IrRuNb2 [P4/mmm, #123]
functional: r²SCAN
interband ε_2 at 0.5 eV: 44
interband ε_2 at 0.75 eV: 16
interband ε_2 at 1 eV: 11
interband ε_2 at 1.25 eV: 9.2
interband ε_2 at 1.5 eV: 12
interband ε_2 at 2 eV: 36

TiP2 [I4/mcm, #140]
functional: r²SCAN
interband ε_2 at 3 eV: 15
interband ε_2 at 5 eV: 16

Zn3AuY [Cmcm, #63]
functional: r²SCAN
interband ε_2 at 0.5 eV: 109
interband ε_2 at 0.75 eV: 54
interband ε_2 at 1 eV: 28
interband ε_2 at 1.25 eV: 17
interband ε_2 at 1.5 eV: 15
interband ε_2 at 2 eV: 7.6

SnCu4Sr2Sb3 [P-4m2, #115]
functional: r²SCAN
interband ε_2 at 0.5 eV: 86
interband ε_2 at 0.75 eV: 28
interband ε_2 at 1 eV: 16
interband ε_2 at 1.25 eV: 10
interband ε_2 at 1.5 eV: 6.7
interband ε_2 at 2 eV: 6.7

Sr2Rh2Cd [Immm]
functional: r²SCAN
interband ε_2 at 3 eV: 11
interband ε_2 at 5 eV: 3.2

Al6Ga2Co [Immm, #71]
functional: r²SCAN
interband ε_2 at 0.5 eV: 45
interband ε_2 at 0.75 eV: 23
interband ε_2 at 1 eV: 13
interband ε_2 at 1.25 eV: 12
interband ε_2 at 1.5 eV: 11
interband ε_2 at 2 eV: 22

Ga2Au2HfSc [P-6m2, #187]
functional: r²SCAN
interband ε_2 at 3 eV: 13
interband ε_2 at 5 eV: 11

SnGa4Au3Ca2 [P-4m2, #115]
functional: r²SCAN
interband ε_2 at 0.5 eV: 79
interband ε_2 at 0.75 eV: 53
interband ε_2 at 1 eV: 27
interband ε_2 at 1.25 eV: 16
interband ε_2 at 1.5 eV: 15
interband ε_2 at 2 eV: 19

AlGa2Sc2 [P4/mbm, #127]
functional: r²SCAN
interband ε_2 at 3 eV: 12
interband ε_2 at 5 eV: 12

SnNi2Te2 [P63/mmc, #194]
functional: r2SCAN+rVV10
interband ε_2 at 3 eV: 13
interband ε_2 at 5 eV: 8.6

Au3Sb [Pm-3m, #221]
functional: r²SCAN
interband ε_2 at 3 eV: 11
interband ε_2 at 5 eV: 6.8

Al3Ga2CuY3 [P-62m, #189]
functional: r²SCAN
interband ε_2 at 0.5 eV: 51
interband ε_2 at 0.75 eV: 36
interband ε_2 at 1 eV: 24
interband ε_2 at 1.25 eV: 28
interband ε_2 at 1.5 eV: 29
interband ε_2 at 2 eV: 22